Computed values

| formula | space group | method | remark | calculated band gap [eV] |
|---|---|---|---|---|
| AlTh | Pnma | r2SCAN meta-GGA | - | 0.00 |
| Zn₂CdPr₂ | Immm | GGA-PBE | 4f levels left out | 0.00 |
| Pb₂LiF₅ | I4₁/a | HSE06 hybrid DFT | - | 5.31 |
| HfHgSe₂ | P3̄m1 | HSE06 hybrid DFT | - | 0.61 |
| Mo₂InTlO₈ | P3̄m1 | r2SCAN meta-GGA | - | 4.37 |
| NbNdNaKO₅ | P4/nmm | r2SCAN meta-GGA | 4f levels left out | 3.85 |
| Bi₂ScNaK₂ | Ibam | HSE06 hybrid DFT | - | 1.37 |
| OsIrSbTe₃ | P2₁ | HSE06 hybrid DFT | - | 0.64 |